Calculated properties

hybrid DFT (HSE06) run on YBi3O9 in P-31m, #162 finished: theoretical band-gap energy (incl. SOC) = 1.62 eV
hybrid DFT (HSE06) run on Ag5CuV2O8 in P1, #1 finished: theoretical band-gap energy (incl. SOC) = 1.85 eV
hybrid DFT (HSE06) run on CeSc2In9(BO3)12 in P-3, #147 finished: theoretical band-gap energy (incl. SOC) = 2.77 eV
DFT (r2SCAN) run on GaVSi22O48 in C2, #5 finished: theoretical band-gap energy (incl. SOC) = 2.13 eV
hybrid DFT (HSE06) run on KLa12Sn2VO24 in R3, #146 finished: theoretical band-gap energy (incl. SOC) = 1.59 eV
r2SCANh run on Pb2Y15In15O48 in P1, #1 finished: theoretical band-gap energy (incl. SOC) = 2.83 eV, density ρ = 6.78 g/cm3, signed distance to the hull of all other phases (positive above) = 46 meV per atom
HSE06+D3 run on TlIn3P4S16 in P-4 finished: theoretical band-gap energy (incl. SOC) = 2.57 eV, density ρ = 3.53 g/cm3, signed distance to the hull of all other phases (positive above) = 27 meV per atom
hybrid DFT (HSE06) run on Ba2CaB2N4 in C2/m, #12 finished: theoretical band-gap energy (incl. SOC) = 3.20 eV